Calculated properties

- MoO2(OH)-OMoO2OH cluster model of MoO3 at the third transition state of molybdenum–oxygen bond scission by HF2⁻ in water, 3 further explicit waters, etchant at 1 mol/L, a path on which the metal first binds the new group; at this point: Mo-O breaks: ωB97M-V/SMD//B3LYP-D4 Mo-O WBO (bond to leaving group) 0.05